Computed values

Q: What does hybrid DFT (HSE06) give for a Tc-on-Sn substitution (TcSn) in rutile tin(IV) oxide (P42/mnm) (charge +2, spin 1/2, about D2h symmetry, nucleus: Tc with 6 O at 1.89 to 1.93 Å, part of the defect and with the most spin) (remark: transition-metal guests' couplings missed their lab check; the orbital term is left out, and may be large)?
A: The smallest-magnitude principal value of the ⁹⁹Tc hyperfine tensor is -118 MHz, the middle-magnitude principal component of the technetium-99 hyperfine interaction is -168 MHz, the principal value of A(⁹⁹Tc) largest in magnitude is -553 MHz and the core-polarization correction to a_iso(⁹⁹Tc) is -88.2 MHz.